First-principles data

| compound | space group | system | functional | remark | nearest-neighbour W–As distance, charge state 0 [Å] | tungsten displacement from the lattice site in the 0 charge state [Å] | nearest-neighbour W–As distance, charge state -1 [Å] | tungsten displacement from the lattice site in the -1 charge state [Å] |
|---|---|---|---|---|---|---|---|---|
| CuAu-ordered GaAlAs2 | P-4m2 | W on Ga's site, an ordered alloy | DFT (r2SCAN) | this charge state isn't settled | 2.45 | 0.01 | 2.44 | 0.01 |